First-principles data

chalcopyrite SnCdAs₂, cobalt on the cadmium site, 1/8 substitution; r²SCAN+rVV10 (remark: doubtful: it includes the strain energy of another functional's geometry); substitution energy E_sub: 1.5 eV
Sn₂CoMg₆ [P-62m], neutral antisite tin on the magnesium sublattice (13-fold site), 27-atom simulation cell; HSE (remark: doubtful); net spin magnetisation per cell: 3.344 μ_B
InAu₂ [I4/mcm], (101)-oriented surface, film 9.1 angstroms in thickness; GAM; E_vac − EF: 4.3 eV
PdTi₅Sb₂ [I4/mcm], (100)-oriented surface, film 10.4 angstroms in thickness; SG4; E_vac − EF: 4.1 eV
CoCu2Al8 [C2/m]; HSE (remark: doubtful: it includes the strain energy of another functional's geometry); formation energy from the elements: -0.1 eV/atom
In₂NiY₆ [P-62m], neutral interstitial yttrium, 27-atom supercell, referenced to the pure elements; r²SCAN; E_form: 2.0 eV
Cu₃NiMg₂ [R-3m]; rSCAN; electronic density of states near the Fermi level (within about 0.4 eV): 0.379 states/eV per atom
Ru₂HfSr₃O₉ [P-3m1]; GGA-PBEsol; electronic density of states near the Fermi level (within about 0.4 eV): 0.337 states/eV per atom; near-EF spin polarization: 13.92 %; largest local magnetic moment (spin contribution): 1.357 μ_B
Al₂CaS₂Se₂ [Cccm], neutral calcium monovacancy, 56-atom simulation cell; optB88-vdW (remark: doubtful); net spin magnetisation per cell: 0.305 μ_B; largest local magnetic moment (spin contribution): 0.033 μ_B
Sn₂AlNaO₆ [R3]; DFT-LDA; electron effective mass: 0.29 m_0
AlAg₂Y₃ [P4/mmm], (110)-oriented surface, film 10.1 angstroms in thickness; r²SCAN; surface energy per unit area: 1.1 J/m2
AuAg2Sn [P4/mmm], In substituting for Ag, 1 in 16; HSE (remark: doubtful: it includes the strain energy of another functional's geometry); substitution energy E_sub: 0.1 eV
Mg5Zn2In [Fmmm]; r²SCAN (remark: doubtful: the k-mesh, or the interpolation on it, may be too coarse); unit cell dimension a: 9.908 angstrom; unit-cell edge length b: 10.23 angstrom
RbFr₂Sb [P6₃/mmc], (0001)-oriented surface, film 12.0 angstroms in thickness; HISS (remark: doubtful: this k-mesh is coarse for a metal); electron affinity (EA): 1.5 eV
Ti6VSb2 [P-62m]; r²SCAN; electronic density of states near the Fermi level (within about 0.4 eV): 0.959 states/eV per atom
OsSr₂H₆ [Fm-3m], lanthanum on the strontium site, 1/8 substitution; SOGGA; calculated width of the largest electronic gap close to EF: 2.228 eV; calculated highest occupied to lowest unoccupied eigenvalue gap: 0.000 eV
Hf3Rh2PdGaAl2 [Amm2], (010) surface, 12.4 Å film; PET-MAD-S 1.6 (machine-learned potential); surface energy per unit area: 2.3 J/m2
TaS2 [R-3m]; rVV10; unit cell dimension a: 3.405 angstrom; length of lattice vector c: 36.19 angstrom; vs experiment: a = 3.335, c = 35.85 Å (6R)
GaPd₆Ba₂As [R-3m], neutral palladium monovacancy, 30-atom simulation cell; r²SCAN; avg. 1NN radial relaxation around the defect (+ outward, − inward): 0.050 angstrom; maximum change in position of a host atom: 0.240 angstrom
Sr3Ni3Ga4 [R3m], (11-20) surface, 20.5 Å film; vdW-DF2 (remark: doubtful: it includes the strain energy of another functional's geometry); surface energy per unit area: 0.7 J/m2
Nb₃S₄ [P-3m1]; r²SCAN+D3(BJ)-ATM+SOC; formation energy from the elements: -1.3 eV/atom
SnGaTi₄ [P-6m2], (11-20)-oriented surface, film 9.2 angstroms in thickness; r²SCAN; mean nearest-neighbour distance: 2.700 angstrom; slab thickness between the outermost nuclei: 7.973 angstrom; separation of the closest pair of atoms: 2.628 angstrom
ordered SnS₁.₅Te₀.₅ [P3m1], bismuth on the tellurium site, 1/4 substitution; DFT-LDA; substitution energy E_sub: 0.0 eV
Rh₂CrTe₄ [C2/m], (001)-oriented surface, film 5.9 angstroms in thickness; HISS (remark: doubtful); E_vac − EF: 5.1 eV